When Ag$_{2}$SeS$_{3}$ [Cc, No. 9] is calculated with DFT-HSE06, the computed least direct gap is 2.28 eV and the computed band gap with spin-orbit coupling is 2.26 eV.
We ran DFT-r2SCAN on Sc$_{3}$Mg$_{3}$PtSi$_{2}$ [P$\bar{6}$2m, No. 189] and found that its unscreened plasma energy of free electrons is 2.51 eV, its least unscreened plasma energy over polarisations is 1.76 eV, its lowest plasmon is 14.95 eV, its sunlight absorbed by an opaque piece is 47 %, its daylight through a 10 nm film is 25 % and its width of hyperbolic range is 0.01 eV.
We ran r2SCAN+U+rVV10 on MnF5 [Pbcm] and found that its Curie temperature is 19 K, its mean field temperature is 26 K, its Curie Weiss temperature is 26 K, its magnon bandwidth is 15 meV, its spin wave stiffness is 19 meV Å² and its exchange stiffness is 0.21 pJ/m.
We ran r2SCAN+rVV10 on C$_{2}$H$_{10}$F$_{10}$N$_{2}$Np$_{2}$ [C2/c, No. 15] and found that its site moments (Np) is 2.60 μB.
We ran DFT-r2SCAN on Y$_{3}$HfP$_{4}$ [Cmmm, No. 65] and found that its interband ε2 (0.5 eV) is 2.1, its interband ε2 (0.75 eV) is 1.2, its interband ε2 (1 eV) is 0.81, its interband ε2 (1.25 eV) is 3.9, its interband ε2 (1.5 eV) is 6.0 and its interband ε2 (2 eV) is 7.4.
We ran DFT-r2SCAN on CaMgAu$_{2}$Al$_{2}$ [P$\bar{3}$m1, No. 164] and found that its plasma frequency is 5.99 eV, its rms Fermi velocity is 9.28 ×10⁵ m/s, its resistivity times mean free path is 13.2 ×10⁻¹⁶ Ω m², its lowest plasma frequency is 3.44 eV, its highest plasma frequency is 6.92 eV and its resistivity times mean free path along best axis is 10.3 ×10⁻¹⁶ Ω m².
When K2NaAgSe2 [Ibam] is calculated with r2SCAN+rVV10 shifted to the HSE06 gap, the computed onset above band gap is 0.08 eV, the onset of direct absorption at 10 per μm is 3.38 eV, the direct absorption at 589 nm is 0.00 per μm and the efficiency of an ideal solar cell 0.5 μm thick by direct absorption is 16.7 %.
When Pd$_{5}$AgAs [P4/mmm, No. 123] is calculated with DFT-r2SCAN, the permittivity at 633 nm (ε1) is -2.2 and the permittivity at 633 nm (ε2) is 18.
We ran r2SCAN shifted to the HSE06 gap on LiHP2O6 [C2/c] and found that its refractive index at 589 nm (along b) is 1.51, its refractive index at 589 nm (perpendicular to the ab plane) is 1.52 and its refractive index at 589 nm (along a) is 1.57.
We ran DFT-r2SCAN on SRO (SrRuO$_{3}$) [Cm, No. 8] (remark: elastically unstable) and found that its elastic constant (C44) is -18.6 GPa, its elastic constant (C55) is 26.1 GPa, its elastic constant (C66) is 42.9 GPa, its elastic constant (C15) is -10.6 GPa, its elastic constant (C25) is 7.5 GPa and its elastic constant (C35) is 7.2 GPa.
We ran DFT-r2SCAN on Ca$_{2}$PtCu$_{3}$Ge$_{4}$ [P$\bar{4}$m2, No. 115] and found that its states at the Fermi level is 0.41 per eV per atom.
We ran DFT-r2SCAN on Ba$_{3}$Fe$_{3}$N$_{5}$ [P$\bar{1}$, No. 2] and found that its nearest neighbours (Fe–N) is 1.82 Å and its nearest neighbours (Ba–N) is 2.69 Å.